Calculated properties

| Compound | System | Method | Remark | Result |
|---|---|---|---|---|
| gas-phase reaction e + IrF3Cl → IrF2Cl + F⁺ + 2e | - | CCSD(T)//ωB97X-D3(BJ) | not checked against measurements | Eth (thermochemical, 0 K) 20.73 eV |
| Hf0.5Zr0.5O2 + 6.25 at.% Gd (cation basis), orthorhombic Pbca, antipolar, with 1.56% of O sites empty to balance the dopant charge | coherent with the (111) plane of the polar phase at -3% biaxial strain, in its own most stable orientation, one SQS supercell (Hf15Zr15Gd2O63) | r2SCAN+rVV10 | - | effective coordination number of oxygen 3.4; average bond distance of O to its bonded neighbors 2.121 angstrom |